Simulation summary

Calculations on a surface Hf atom (bonded to 3 O and 4 F, and to O of the adsorbate; 2.2 Å below the adsorbate-free surface's top heavy atom) beside intact adsorbed Mo(CO)6 on fluorinated monoclinic HfO2(-111), with 18.3 F per nm² (coverage 0.76 per nm²) with HSE06 ΔSCF on r2SCAN+rVV10 geometries (remark: its lab check passed, but had no case like this; the surface is metastable, as it has a lower form; a bond of the surface opens; less sure, as electrons probably drifted into a level that the hole pulls down; less sure for a transition metal in a compound) yield a core-level Hf 4f7/2 binding-energy shift (relative to the substrate's own line) of 1.01 eV.